DFT results

the reaction [Sb(OH)₃] + C₂H₄O₂ ⇌ [Sb(C₂H₃O₂)(OH)₂(H₂O)] in aqueous solution (ligand, in any protonation state: acetate) was studied in ωB97M-V/C-PCM//B3LYP-D4 with no outer waters (remark: not checked against measurements, and ωB97M-V/SMD's mean absolute error on binding constants is 8.1 log units), where its log Keq at 25 °C equals -0.2.

The band of the rock of SiH3 bonded to Ge (2 modes per cell) at the reacting site after the step SiH3CH3(g) → SiH3* + CH3* (at neighbouring atoms of two dimers in one row (bare Ge and bare Ge)) on H/Si(001)-(2×1) (fully covered apart from the reacting sites) (computational cell 2.4 nm² in area) was studied in r2SCAN+rVV10 (remark: the product may have lower forms), where its intensity-weighted band centre (harmonic) equals 511 cm-1 and its harmonic frequency ω of the deuterated analog (D for H) equals 381 cm-1.

Within r²SCAN, Al (Fm-3m) (under a constant hydrostatic pressure of 4 GPa, in shear on (111) along [11-2], other stresses relaxed, stress and strain counted from the hydrostatic state) (remark: past the first instability in r2SCAN) is found to have a relative volume change at 17.5% shear strain of 1.3 %, a relative volume change at 21% shear strain of 1.6 % and a relative volume change at 24.5% shear strain of 1.9 %.

Within rev-vdW-DF2, the band of the symmetric Ge-H stretch of GeH3 bonded to Si (one mode per cell) at the reacting site after the step GeH4(g) → GeH3* + H* (at the two atoms of one dimer (bare Si and bare Si)) on clean Si0.75Ge0.25(001)-2×1 (2.4 nm² cell) (remark: the product may have lower forms) is found to have a harmonic wavenumber of 2023 cm-1.

The reaction N-H* + Ru(cymene)(chd) → N-Ru(cymene)(chd·H)* (Ru(cymene)(chd) = (1,3-cyclohexadiene)(p-cymene)ruthenium) on amorphous Si₃N₄, surface groups: 4.3 NH₂/nm² + 4.3 NH/nm² (1.16 nm² of surface per supercell) was studied in HSE06-D3(BJ)//r2SCAN+rVV10 (remark: not checked against measurements; its edge-sharing tetrahedra may be unusually reactive; one patch of a glass that a learned potential made; the slab has a lower form), where its ΔEr for forming the adsorbed products from the non-interacting reactants equals -0.24 eV.

Within rev-vdW-DF2, a two-layer vdW heterostructure stacked AbA BcB with MoSe₂ beneath WSSe (S-W-Se from the bottom) (stacking sequence read from the bottom up, capital letters denote anions, lattice-matched by strain) (remark: not checked against measurements) is found to have a valence band maximum with respect to the top-surface vacuum level of -4.748 eV and a conduction band minimum relative to the top vacuum level of -3.673 eV.

A C atom (bonded to 3 H and N; one of 10 alike) of intact adsorbed Ta(NMe2)5 on OH-terminated amorphous InGaZnO₄ (6.9 OH nm⁻²) (adsorption density 0.86 nm⁻²) was studied in r2SCAN ΔSCF on r2SCAN+rVV10 geometries (remark: its lab check passed, but had no case like this; one small patch, and a learned potential made the glass; the surface is metastable, as it has a lower form; at best metastable, as a reacted form is lower), where its C 1s core ionization energy (relative to the vacuum level of the surface with no adsorbate, calibrated using one experimental peak) equals 289.90 eV.

the reaction HBr* + O* → OH* + Br* on W(110) was studied in harmonic transition-state theory on r2SCAN+rVV10//rev-vdW-DF2 (remark: the same calculation in rev-vdW-DF2 missed its lab check on barriers; no saddle, as the path falls straight to the products), where its log10 of the forward rate constant in site⁻¹ s⁻¹ at 200 °C and unit coverages equals 13.0, its log10 of the forward rate constant in site⁻¹ s⁻¹ at 300 °C and unit coverages equals 12.8, its log10 of the forward rate constant in site⁻¹ s⁻¹ at 400 °C and unit coverages equals 12.7 and its log10 of the reverse rate constant in s⁻¹ at 300 °C, per site at unit coverages equals 2.6.

the wet-etch step in which H₃PO₄ in water breaks the Ge-O bond of the GeO₂ cluster model Ge(OH)₃-OGeH₃ (associative attack at 1 molar etchant, with 3 more water molecules included explicitly) was studied in ωB97M-V/SMD//B3LYP-D4 (remark: this method missed its lab check; the change with temperature is unreliable), where its Gibbs free energy barrier at 80 °C (largest rise from the reactants or any preceding minimum) equals 47.4 kJ/mol, its base-10 logarithm of the per-bond Eyring rate in s⁻¹ at 80 °C and an etchant concentration of 1 mol L⁻¹ equals 5.9, its Gibbs free energy barrier at 160 °C (largest rise from the reactants or any preceding minimum) equals 66.4 kJ/mol and its base-10 logarithm of the per-bond Eyring rate in s⁻¹ at 160 °C and an etchant concentration of 1 mol L⁻¹ equals 5.0.

Within LDA, a periodic (100) heterostructure of rutile-structured TiO₂ and SnO₂ (alternating layers 1 and 1 cation planes thick, mechanically free) (remark: not checked against measurements) is found to have a relative energy vs. 0.5 rutile TiO₂ + 0.5 rutile SnO₂ of 59.0 meV per formula unit.

the octahedral-to-trigonal-bipyramidal conversion [GeF₃(OH)(H₂O)₂] → [GeF₃(OH)(H₂O)] in water (both S = 0) (reaction balanced with liquid water) was studied in r2SCAN-D4/SMD//B3LYP-D4 with no outer waters (remark: not checked against measurements), where its standard free energy change ΔG° at 25 °C equals 7.0 kJ/mol.

Within HSE06-D3(BJ)//r2SCAN+rVV10 with a ωB97M-V cluster correction, the etch step (*O)3Si(CF3) + H2O(g) → (*O)3Si(OH) + CHF3(g) (H2O replacing CF3) on SiO₂(101) surface in the α-cristobalite phase with a silanol number of 4.9 OH/nm² (single silanols) (simulation box with 1.63 nm² in-plane area) (remark: r2SCAN+rVV10 missed its lab check on barriers; a higher saddle may lie on the way) is found to have an Ea (from the adsorbed state) of 1.67 eV, a transition-state energy relative to the separated reactants of 1.14 eV and a backward activation energy Ea,b (adsorbed products as reference) of 2.92 eV.

a two-atom system of uncharged V and Ag in free space (lowest-energy state found, zero impact parameter, as a function of c.m. collision energy) was studied in scalar-relativistic Hartree-Fock (remark: not checked against measurements), where its distance of closest approach r0 at E = 1 eV equals 2.197 angstrom, its distance of closest approach r0 at E = 3 eV equals 1.971 angstrom, its distance of closest approach r0 at E = 10 eV equals 1.659 angstrom, its distance of closest approach r0 at E = 30 eV equals 1.365 angstrom, its distance of closest approach r0 at E = 100 eV equals 1.059 angstrom and its distance of closest approach r0 at E = 300 eV equals 0.819 angstrom.

Within optB88-vdW//PBE0-D3(BJ), the gas-phase reaction SiI3OC(CH3)(CHC(CH3)(O)) → SiI2OC(CH3)(CHC(CH3)(O)) + I is found to have a heat of reaction, ΔH, at 298 K of 141.3 kJ/mol.

Within scalar-relativistic r2SCAN, an isolated pair of neutral C and Mn atoms (lowest electronic state found, classical scattering by the repulsive part of the potential, Mn striking C at rest, by laboratory energy) (remark: not checked against measurements) is found to have a nuclear stopping cross-section Sn(E) at E = 557 eV of 297 eV Å², a nuclear stopping cross-section Sn(E) at E = 1672 eV of 524 eV Å², a nuclear stopping cross-section Sn(E) at E = 5574 eV of 797 eV Å² and a nuclear stopping cross-section Sn(E) at E = 16722 eV of 972 eV Å².

Within PBE0-D3(BJ)//ωB97X-D3(BJ), the gas-phase dissociative ionization e⁻ + Ir(Me-amd)(C2H4)2 → Ir(Me-amd)(C2H4) + C2H4⁺ + 2 e⁻ (Me-amd: N,N'-dimethylacetamidinato) (remark: not checked against measurements) is found to have a thermodynamic threshold energy at 0 K of 12.41 eV.